Calculated properties

Within rev-vdW-DF2, atomic H adsorbed on Rh(111) precovered with 6.0 H per nm² (1.01 nm² cell) (remark: this method missed its lab check on clean surfaces) is found to have a formation energy (against H2(g)) of -0.48 eV and a change in adsorption energy from the clean surface (positive if weaker) of 0.04 eV. Within rev-vdW-DF2, the AlH(CH3) adsorbate on the Al/Ir-terminated IrAl(110) facet (remark: this method missed its lab check; a bond is so stretched that an adsorbate may be little more than its pieces) is found to have a formation energy (against Al(s) and CH4(g)) of -1.83 eV. Within HSE06 (relaxed in HSE06), Cl_i in a melt-quenched a-InGaZnO4 model, dT/dt = -270 K/ps during the quench (site where it sits as a chloride ion in charge state -1, Cl bonded to two In atoms at 2.48 and 2.90 Å, EF at the CBM, relative to ½Cl2) (remark: a learned potential made the glass; not checked against measurements; one site in one model) is found to have a formation energy (charge -1) of -1.69 eV. Within r²SCAN+rVV10//rev-vdW-DF2, CH2NC adsorbed on Si-terminated MnP-type RhSi(011) (axes b < a < c) (remark: the same calculation in rev-vdW-DF2 missed its lab check) is found to have a formation energy (against CH4(g), NH3(g) and H2(g)) of 3.65 eV.